formula, space group, method, result
V2MnPd9, P4/mmm, r2SCAN meta-GGA, dNN(V–Pd) 2.68 angstrom; dNN(Mn–Pd) 2.73 angstrom; shortest Pd–Pd distance 2.73 angstrom
Pt4Fe3Nb2, "C2/m, #12", r2SCAN meta-GGA, average net Bader charge per Nb atom 1.38 e; average net Bader charge per Fe atom 0.42 e; average net Bader charge per Pt atom -1.00 e
Rh2Mg11, "I-43m, #217", r2SCAN meta-GGA, perceptual lightness L* 85; a* -1; CIELAB b* -1; colour coordinate C* (CIELAB) 2
CsHgNpS3, Cmcm, r²SCAN+rVV10, dNN(Hg–S) 2.47 angstrom; dNN(Np–S) 2.85 angstrom; dNN(Cs–S) 3.48 angstrom
In3AgAc2, "Cm, #8", r2SCAN meta-GGA, DOS at the Fermi level 0.52 per eV per atom
AuTi4C2Sb, "P-6m2, #187", r2SCAN meta-GGA, partial DOS of Ti 3d states at EF per eV and Ti atom 0.83; partial DOS of Au 5d states at EF per eV and Au atom 0.11; partial DOS of C 2p states at EF per eV and C atom 0.075; partial DOS of Sb 5s states at EF per eV and Sb atom 0.013; partial DOS of Sb 5p states at EF per eV and Sb atom 0.20
Sc2FeIr5B2, P4/mbm, r2SCAN meta-GGA, magnetic moment 0.5 Bohr magnetons per atom
PdRhYLa, "F-43m, #216", r2SCAN meta-GGA, imaginary dielectric function ε2 (interband only) at 3 eV 11; imaginary dielectric function ε2 (interband only) at 5 eV 8.0
Ga4PbSrO8, "Imm2, #44", HSE06 hybrid DFT, theoretical minimum direct band gap 4.78 eV; theoretical band gap including spin-orbit coupling 4.39 eV; theoretical direct band gap with SOC 4.43 eV
Y2CoS2O14Te2, "P-1, #2", r²SCAN+U, distance to the convex hull 0.0 meV atom⁻¹; mass per unit volume 4.28 g/cm^3; formation energy with SOC -2.134 eV per atom
Au8Ag2Cu, "C2/m, #12", r2SCAN meta-GGA, plasma frequency 7.63 eV; square root of the mean-square Fermi velocity 12.0 ×10⁵ m/s; ρ0λ product 10.4 ×10⁻¹⁶ Ω m²; minimum plasma energy ħω_p 7.42 eV; largest principal value of ωp 7.80 eV; ρλ product along the best axis 10.1 ×10⁻¹⁶ Ω m²
ZnRu2U, "P4/mmm, #123", r2SCAN meta-GGA, average Bader volume per U atom 17.2 Å³; average Bader volume per Ru atom 16.8 Å³; average Bader volume per Zn atom 12.1 Å³
calcium tantalum oxynitride, "P21/c, #14", r2SCAN meta-GGA, conduction-band effective mass along b 0.44 m0; effective mass mn* for electrons 10° away from the a axis 0.53 m0; me* (10° from c*) 0.63 m0
ZnCr3O(PO4)3, P21/m, HSE06 hybrid DFT, theoretical bandgap energy 3.6 eV
InPt8La3, "R3m, #160", r2SCAN meta-GGA, occupation n_5s per In atom 1.3; In 5s-band center vs. EF (occupied states) -5.37 eV; occupation n_5p per In atom 1.8; In 5p-band center vs. EF (occupied states) -3.67 eV
Yb2(C2O4)(HPO3)2·4H2O, "P-1, #2", r2SCAN meta-GGA, C44 21.7 GPa; C55 19.0 GPa; C66 31.3 GPa; C14 -0.8 GPa; C15 6.8 GPa; C16 -7.4 GPa
GaIn4Mg4, "I4/mmm, #139", r2SCAN meta-GGA, occupation n_5s per In atom 1.4; In 5s-band center vs. EF (occupied states) -5.28 eV; occupation n_5p per In atom 2.5; In 5p-band center vs. EF (occupied states) -3.39 eV; occupation n_4s per Ga atom 1.5; Ga 4s-band center vs. EF (occupied states) -5.33 eV
Ir6CoFe, "P4/mmm, #123", r2SCAN meta-GGA, occupation n_3d per Fe atom 6.5; Fe 3d-band center vs. EF (occupied states) -3.65 eV; occupation n_3d per Co atom 7.6; Co 3d-band center vs. EF (occupied states) -2.93 eV; occupation n_5d per Ir atom 7.9; Ir 5d-band center vs. EF (occupied states) -3.58 eV
Fe2CoNiSr4O12, "Cm, #8", HSE06 hybrid DFT, theoretical bandgap energy 0.0 eV
RhFe2O, "P3m1, #156", r2SCAN meta-GGA, bulk modulus 144 GPa
Eu2GeOsO8, "C2, #5", HSE06 hybrid DFT, theoretical minimum direct band gap 0.96 eV
In2Ba3Si4, "C2/m, #12", r2SCAN meta-GGA, ρλ figure of merit along the worst transport axis 142 ×10⁻¹⁶ Ω m²
LiMnAsO7C, "P21, #4", r²SCAN+U, conduction-band effective mass along b 0.31 m0
ZrSc3O, "P4/mmm, #123", r2SCAN meta-GGA, average net Bader charge per Sc atom 1.06 e; average net Bader charge per Zr atom -1.60 e; average net Bader charge per O atom -1.57 e